Al5Si4C4N5 in P3m1, gap: HSE06, wavelength: 589, thickness: 500 | r²SCAN+rVV10 with independent particles and HSE06's gap, at 589 nm | refractive index at 589 nm, if that lies below the direct gap 2.32 | birefringence at 589 nm, if that lies below the direct gap 0.002
cubic CsNaO in P2_13 | GGA-PBEsol | density 4.49 g/cm³ | energy above competing phases 27 meV/atom
SrCuZnGaS4 in I-4 | r²SCAN | bulk modulus 56 GPa
Co2O3 in Cm | r²SCAN+U+rVV10 | shear modulus 67 GPa | Young's modulus 180 GPa
triclinic Ba4Ni3V(P2O7)4 in P1 | r²SCAN+U | formation energy -2.66 eV/atom
hexagonal MnW7Se16 in P-6m2 | r²SCAN+rVV10 (remark: the magnetic order is undecided) | net magnetic moment 0.04 μB/atom
delafossite copper(I) chromite | r²SCAN | density 5.66 g/cm³ | energy above competing phases -47 meV/atom | cohesive energy 5.03 eV/atom
tetragonal BiCdO2Br in P4mm, (100) surface plane | r²SCAN+rVV10 (remark: perhaps lowered by a distortion) | surface energy 0.65 J/m2
monoclinic Bi2Sn4SiO13 in C2/c, (51-1) surface plane | r²SCAN+rVV10 | surface energy 1.09 J/m2
hexagonal Ti9GeAs8 in P-6m2, (11-20) surface plane | r²SCAN+rVV10 | work function 4.59 eV
cubic LuNi4Sn in F-43m, (111) surface plane, non-spin-polarized | r²SCAN | surface energy 1.63 J/m2
monoclinic CsAgTeS3 in P2_1/c | r²SCAN+rVV10 | volume 29.0 Å³/atom
orthorhombic Ge2SiO6 in Pnma, (100) surface plane, against: GaAs | band alignment (HSE06, as a correction to r²SCAN+rVV10) (remark: about 0.5 eV less on a face of like energy) | barrier for holes from GaAs by HSE06 at the most stable face 4.51 eV
cubic Cs3Ga9Al4As10 in Pm-3 | HSE | computed least direct gap 0.08 eV
orthorhombic Nb3N5 in Cmcm, (023) surface plane | r²SCAN | surface energy 1.10 J/m2
tetragonal PdSe (palladium monoselenide) in P4_2/mmc, (101) surface plane | r²SCAN | adsorption energy of whole CH4 in r2SCAN -0.23 eV
orthorhombic perovskite strontium hafnium oxide in Pnma, (110) surface plane | r²SCAN | surface energy 1.33 J/m2
orthorhombic Ba2CdSbP in Cmc2_1 | r²SCAN+rVV10 | net magnetic moment 0.00 μB/atom
monoclinic LiTl5Ag4S10 in Pc | r²SCAN+rVV10 | shear modulus 12 GPa | Young's modulus 34 GPa
LaThPd2As2O2 in P4mm, (102) surface, slab: large | RPBE | adsorption energy of CO by RPBE -0.30 eV
cubic Mo2O3 (dimolybdenum trioxide) in Ia-3 | r²SCAN+U | bulk modulus 186 GPa
monoclinic Cs2MnSe2 in P2/m | r²SCAN+rVV10 | net magnetic moment 0.00 μB/atom
triclinic (COS)3(CO2)14 in P1 | r²SCAN+rVV10 | net magnetic moment 0.00 μB/atom
LiLa4AlO8 in Cmmm | HSE | computed band gap 3.71 eV
orthorhombic CuCrO4 (cupric chromate) in Pnma | r²SCAN+rVV10 | shear modulus 37 GPa | Young's modulus 92 GPa
hexagonal Nb3C2As in P6_3/mmc, (0001) surface plane | r²SCAN (remark: on (0001), O next to Nb, H to As and Nb) | energy of H2O's fragments side by side in r2SCAN -1.22 eV
monoclinic Sc4Hf4C7 in P2/m | r²SCAN | density 7.97 g/cm³ | energy above competing phases 49 meV/atom | cohesive energy 7.15 eV/atom | states at Fermi level 0.24 per eV per atom
rhombohedral Sb7Te in R3m | r²SCAN+rVV10 | net magnetic moment 0.00 μB/atom
tetragonal BaBe2As2 in I4/mmm, elements: metals | r²SCAN (remark: another defect is cheaper) | energy of the cheapest swap of two unlike atoms 4.87 eV
HfSb2O7 in C2/c | HSE | computed least direct gap 3.40 eV | computed band gap with spin-orbit coupling 3.38 eV
tetragonal BeGa2SnP4 in I-4 | r²SCAN | bulk modulus 83 GPa
trigonal NiCuAl3 in P3m1 | r²SCAN | net magnetic moment 0.00 μB/atom